Rh3MgB (No. 38), neutral Mg-on-Rh antisite (14-fold site), 30-atom cell / WC / density of states within about 0.4 eV of the Fermi level: 0.614 states/eV per atom
Ti4N3 (I4/mmm), neutral Ti vacancy (5-fold site), 35-atom cell / HSE06 / density of states within about 0.4 eV of the Fermi level: 0.430 states/eV per atom
Ir2BaBP (No. 107), neutral B-on-P antisite, 25-atom cell / r²SCAN / density of states within about 0.4 eV of the Fermi level: 0.257 states/eV per atom
Sn4Cu3PdSr2 (No. 115), neutral Pd-on-Sn antisite (site 2 of 3), 30-atom cell / r²SCAN / density of states within about 0.4 eV of the Fermi level: 0.413 states/eV per atom
Co4Ca2Ge3P (No. 99), neutral vacant Co site (next to 4 Ge), 40-atom cell / PBEsol / density of states within about 0.4 eV of the Fermi level: 0.633 states/eV per atom / spin polarisation near the Fermi level: 5.14 % / net spin moment of the cell: 1.344 μB / largest spin moment on one atom: 0.200 μB
Sn4TiPd3La2 (No. 21), Bi at the Sn position (site 2 of 3), 1 in 12 / HSE06 / density of states within about 0.4 eV of the Fermi level: 0.383 states/eV per atom
ordered Sn0.25Si0.75 (No. 156), neutral vacant Si site (site 5 of 9), 48-atom cell / PBEsol / density of states within about 0.4 eV of the Fermi level: 0.152 states/eV per atom
Ga8Cu4Y (No. 12) / r²SCAN+rVV10 / density of states within about 0.4 eV of the Fermi level: 0.262 states/eV per atom
CoRh5Mg2B2 (No. 127), Cu at the Mg position, 1 in 8 / r²SCAN / density of states within about 0.4 eV of the Fermi level: 0.434 states/eV per atom / spin polarisation near the Fermi level: -24.04 % / net spin moment of the cell: 12.71 μB / largest spin moment on one atom: 2.338 μB
Zn2Pt2La (No. 139) / optB88-vdW / density of states within about 0.4 eV of the Fermi level: 0.445 states/eV per atom
IrRh6Zn (P4/mmm) / PBEsol / density of states within about 0.4 eV of the Fermi level: 1.046 states/eV per atom
NiCo2Ti2Si4 (No. 164), Cu at the Co position, 25% Cu / LDA (remark: doubtful: the average over energy may be far from the value at the Fermi level itself, and can even change the other way) / density of states within about 0.4 eV of the Fermi level: 0.446 states/eV per atom
Pt3Ru4 (No. 139) / r²SCAN / density of states within about 0.4 eV of the Fermi level: 0.877 states/eV per atom
Al2AgTi (No. 99), neutral vacant Al site (next to 4 Ag and 8 Al), 32-atom cell / r²SCAN / density of states within about 0.4 eV of the Fermi level: 0.524 states/eV per atom
InTi3 (No. 221), neutral In-on-Ti antisite, 32-atom cell / r²SCAN / density of states within about 0.4 eV of the Fermi level: 1.226 states/eV per atom
Rh4Cu5 (I4/mmm) / HSE06 / density of states within about 0.4 eV of the Fermi level: 0.676 states/eV per atom
hcp In / r²SCAN+SOC / density of states within about 0.4 eV of the Fermi level: 0.457 states/eV per atom
Al7Ni4Pt3 (No. 123), Ga at the Al position (site 4 of 4), 7.14% Ga / BLYP / density of states within about 0.4 eV of the Fermi level: 0.380 states/eV per atom
rock-salt MnN, Ru at the Mn position, 1 in 16 / PBEsol (remark: not the ground state) / density of states within about 0.4 eV of the Fermi level: 0.645 states/eV per atom / spin polarisation near the Fermi level: -17.34 % / net spin moment of the cell: 41.15 μB / largest spin moment on one atom: 2.490 μB
AlCrTiC (No. 187), neutral vacant Al site (next to 6 Al and 6 Cr), 32-atom cell / PBEsol / density of states within about 0.4 eV of the Fermi level: 0.660 states/eV per atom / net spin moment of the cell: 0.028 μB / largest spin moment on one atom: 0.129 μB
In15MgAu8 (No. 216) / optB88-vdW (remark: doubtful) / density of states within about 0.4 eV of the Fermi level: 0.324 states/eV per atom
mitrofanovite Pt3Te4, Li at the Pt position (next to 3 Pt and 3 Te), 1 in 12 / LDA / density of states within about 0.4 eV of the Fermi level: 0.386 states/eV per atom
hcp Ru (No. 194), substitutional vanadium, 6.25% V / OFR2 / density of states within about 0.4 eV of the Fermi level: 0.835 states/eV per atom
Pd2Ni12Ge7 (P-6) / vdW-DF3-opt2 / density of states within about 0.4 eV of the Fermi level: 0.437 states/eV per atom
TiScO (No. 129) / revTPSS / density of states within about 0.4 eV of the Fermi level: 0.820 states/eV per atom
Rh6VTa (No. 123), neutral vacant vanadium site, 32-atom cell / r²SCAN+SOC / density of states within about 0.4 eV of the Fermi level: 0.744 states/eV per atom
Ru2BiScO6 (No. 146), neutral native O interstitial, 30-atom cell / HSE06 (remark: doubtful: the average over energy may be far from the value at the Fermi level itself, and can even change the other way) / density of states within about 0.4 eV of the Fermi level: 0.280 states/eV per atom
cubic ZrFeF6, Bi at the Zr position, 1 in 4 / HSE06 / density of states within about 0.4 eV of the Fermi level: 0.155 states/eV per atom / spin polarisation near the Fermi level: -100 % / net spin moment of the cell: 17 μB / largest spin moment on one atom: 3.878 μB
Ta3Zr2HfN6 (No. 156), Ru at the Ta position (site 1 of 3), 1 in 12 / r²SCAN / density of states within about 0.4 eV of the Fermi level: 0.289 states/eV per atom
Mg4Pd5Au4 (C2/m) / r²SCAN+rVV10 / density of states within about 0.4 eV of the Fermi level: 0.331 states/eV per atom
Rh2MoTi3 (No. 123) / HSE06 / density of states within about 0.4 eV of the Fermi level: 0.463 states/eV per atom
HfRhPtZn (I-4m2), neutral Pt-on-Zn antisite, 32-atom cell / PBEsol / density of states within about 0.4 eV of the Fermi level: 0.315 states/eV per atom